Simulation summary

The reaction OH* + iPrOH → OiPr* + H2O (iPrOH = isopropanol) on amorphous SiO2 surface bearing 4.1 OH groups per nm² (1.45 nm² surface unit cell, gas-phase pressure of 10 Pa) was studied in transition-state theory on r2SCAN+rVV10 (remark: this method missed its lab check on sticking probabilities; one patch of a glass that a learned potential made; the slab has a lower form), where its log10 of the net rate per site in s⁻¹, ignoring competing reactions (150 °C) equals -4.8, its log10 of the net rate per site in s⁻¹, ignoring competing reactions (250 °C) equals -4.1, its log10 of the net rate per site in s⁻¹, ignoring competing reactions (350 °C) equals -3.7 and its log10 of the net rate per site in s⁻¹, ignoring competing reactions (450 °C) equals -3.4.